crystal & space group & system & method & remark & result & lab value \\
\hline
orthorhombic ZrSi2 (zirconium disilicide) & #63 & (021) surface, outer planes as cut: Si/Si/Zr/Zr at depths of 0.0/0.4/1.0/1.3 Å, axes: 3.7 × 14.8 × 3.7 Å & rev-vdW-DF2 & not checked against measurements & WF 4.91 eV & ZrSi2 (Cmcm): work function 3.95 eV \\
short-circuited metal-ferroelectric-metal capacitor of P4mm PbTiO3(001) with VO2-terminated SrVO3(001) as the metal & - & 17 cation planes thick, ending in PbO, cubic perovskite SrVO3 strained to fit the film, abrupt single-domain model, at the interface that the polarization points toward & r2SCAN+rVV10 & not checked against measurements & areal density of contacts between oxygen in the film and vanadium in the electrode 6.6 per nm²; shortest O(film)–V(electrode) distance 2.06 angstrom; interatomic distance averaged over O(film)···V(electrode) contacts 2.06 angstrom; areal density of contacts between lead in the film and vanadium in the electrode 26.6 per nm²; shortest Pb(film)–V(electrode) distance 3.29 angstrom; interatomic distance averaged over Pb(film)···V(electrode) contacts 3.29 angstrom & - \\
beta-silicon nitride & #176 & substitutional yttrium on the silicon site, charge 0, spin 1/2, about Cs symmetry, nucleus: N with 3 Si at 1.71 to 1.74 Å, 2.71 Å from the atom with the most spin, mean of 2 alike & DFT-HSE06 & - & nitrogen-14 hyperfine interaction tensor eigenvalue closest to zero -0.89 MHz; nitrogen-14 hyperfine interaction tensor eigenvalue with the middle absolute value -0.91 MHz; principal ¹⁴N hyperfine coupling constant of largest magnitude 4.41 MHz; core-polarization contribution to the ¹⁴N isotropic hyperfine coupling constant -1.58 MHz & - \\
cyclo-C(CC)CHCH(O)CHCH_ads at the Ru(10-11) surface & - & - & RPBE//rev-vdW-DF2 & the same calculation in rev-vdW-DF2 missed its lab check & ΔE_f (vs. CH4(g), H2O(g), H2(g)) 9.56 eV & - \\
gas-phase SiBrI3 fragmenting into SiI3 and atomic bromine & - & - & ωB97M-V//ωB97X-D3(BJ) & not checked against measurements & bond dissociation energy (BDE) at 0 K 3.57 eV & - \\
amorphous SiO2 film surface with an areal OH density of 4.1/nm² & - & reaction phenol → OPh* + H* (by O-H scission, opening one of the surface's Si-O bonds), supercell area of 1.45 nm² & r2SCAN+rVV10 & one patch of a glass that a learned potential made; the slab has a lower form & transition-state Bader charge of the reacting Si atom 3.35 e; transition-state Bader charge of the reacting H atom 0.65 e & - \\
an O vacancy near the interface of amorphous SiO2 on amorphous InGaZnO4 & - & 5.9 Å into the amorphous SiO2 from interface 2, total charge 0, reaction: Si-Si + HF → Si-F + H-Si & HISS & one path at one site in one model; not checked against measurements & E_TS relative to neutral site + HF(g) 1.62 eV; ΔE_FS vs. neutral site + HF(g) -0.62 eV & - \\
Si (Fd-3m) with As on 1.56% of the Si sites (7.7×10²⁰ cm⁻³) & - & periodic array of neutral dopants, at the undoped r2SCAN lattice, no spin-orbit coupling & DFT-r2SCAN & the same calculation in HSE06 missed its lab check & calculated dopant-induced band-gap change ΔE_g between host-derived band edges -0.013 eV & - \\
EtSH adsorbed on hydroxylated monoclinic HfO2(-111), with 2.3 terminal OH and 2.3 bridging OH per nm² & - & undissociated, 0.76 molecules/nm² & RPBE-D3//r2SCAN+rVV10 & not checked against measurements & electronic adsorption energy ΔE_ads, exothermic negative -0.96 eV & - \\
reaction TaCp(CO)4(g) + 2 SiHCl3(g) + 9/2 H2(g) → TaSi2(s) + 5/2 C2H4(g) + 4 CO(g) + 6 HCl(g) & - & - & optB88-vdW//rev-vdW-DF2 & this method missed its lab check, putting depositions too far uphill & ZPE-uncorrected reaction energy (electronic energies only) 7.42 eV; Gibbs reaction energy at 200 °C, all gases at 1 bar each 3.73 eV; Gibbs reaction energy at 300 °C, all gases at 1 bar each 2.94 eV; Gibbs reaction energy at 400 °C, all gases at 1 bar each 2.17 eV & - \\
bare NiAl(110) & - & Al atom (bonded to H and N, and to 2 Ni of the surface) of intact adsorbed AlH3(NMe3), coverage 1.08 per nm² & r2SCAN on r2SCAN+rVV10 geometries & - & Bader atomic charge q(Al) in the electronic ground state 2.15 e; Bader atomic charge q(Al) in the core-hole final state, hole charge counted 1.36 e; number of electrons gained by the adsorbate on core-hole formation from Bader analysis, which overestimates the charge transfer 1.53 & - \\
Ga-substituted wurtzite Al0.75Sc0.25N (16.7% cation-site substitution) & - & (0001) layer biaxially strained by +1%, one Al28Sc12Ga8N48 quasirandom cell, no configurational averaging & DFT (LDA) & not checked against measurements & lattice constant a 3.239 angstrom; c 4.946 angstrom & - \\